Simulation summary

EtNH2 adsorbed on bare cubic TaN(100), distorted, molecular adsorption, coverage 0.65 nm⁻²
functional: vdW-DF2
remark: the thin slab distorts; the surface is metastable, as it has a lower form
shortest bond from adsorbate N to surface Ta: 2.35 Å